First-principles data

(111)-oriented bixbyite Y2O3 with a bare surface, surface Y atom (bonded to 5 O, and to O of the adsorbate; 1.0 Å below the adsorbate-free surface's top heavy atom) beside intact adsorbed MoO2Cl2, coverage 0.52 per nm² by PBEsol ΔSCF on r²SCAN+rVV10 geometries (remark: its lab check passed, but had no case like this; partly dissociated, with a bond stretched by over 18%; its calibration, in a metal, may not carry over; at best metastable, as a reacted form is lower; less sure for a transition metal in a compound) => Y 3d5/2 core ionization energy (relative to the vacuum level of the surface with no adsorbate, calibrated using one experimental peak) 161.11 eV
gaseous GeCl2(OH)2, name: dichlorodihydroxygermane by binary-encounter-Bethe (BEB) theory on G0W0 levels//ωB97X-D3(BJ) (remark: not checked against measurements) => total ionization cross section at an incident electron energy of 15 eV 1.16 Å², total ionization cross section at an incident electron energy of 20 eV 4.00 Å², total ionization cross section at an incident electron energy of 30 eV 8.24 Å², total ionization cross section at an incident electron energy of 50 eV 12.0 Å², total ionization cross section at an incident electron energy of 70 eV 12.9 Å², total ionization cross section at an incident electron energy of 100 eV 12.7 Å²